strontium ferrate(VI) (SrFeO₄) [No. 141] was studied in r2SCAN+U, where its formation energy per atom equals -1.65 eV/atom. LiAgCr₂O₄ [No. 164] was studied in r²SCAN, where its formation energy per atom equals -2.04 eV/atom. Li₂MgCdAs₂ [No. 115] was studied in r²SCAN, where its formation energy per atom equals -0.74 eV/atom. Within r²SCAN, Nb₂CrAu₂ [No. 139] is found to have a formation energy per atom of -0.03 eV/atom. TaOs [P4/mmm] was studied in PBE, where its formation energy per atom equals -0.25 eV/atom. Within r2SCAN+U, cobalt orthogermanate (Co₂GeO₄) [No. 74] is found to have a formation energy per atom of -1.31 eV/atom. Within r²SCAN, RbEuNb₂O₆ [No. 225] is found to have a formation energy per atom of -2.91 eV/atom. Within r²SCAN, PbCrO₃ [No. 221] is found to have a formation energy per atom of -1.74 eV/atom. NdSn₂Sb₂ [No. 129] was studied in r2SCAN+rVV10, where its formation energy per atom equals -0.46 eV/atom. LiOH·2H₂O [No. 99] was studied in r2SCAN+D4, where its formation energy per atom equals -1.19 eV/atom. Within PBEsol, WFe4NiAl4 [P4/nmm] is found to have a formation energy per atom of -0.43 eV/atom. Within r²SCAN, KIrTe₂ [No. 166] is found to have a formation energy per atom of -0.63 eV/atom. Within HSE06+D3, Tl2ZnS4 [Fd-3m] is found to have a formation energy per atom of -0.32 eV/atom. In₂GeP₂ [No. 160] was studied in r²SCAN, where its formation energy per atom equals -0.28 eV/atom. Within PBE, Ti₅Se₄ [No. 87] is found to have a formation energy per atom of -1.07 eV/atom. Rb₂InAlH₄ [No. 51] was studied in r²SCAN, where its formation energy per atom equals -0.24 eV/atom.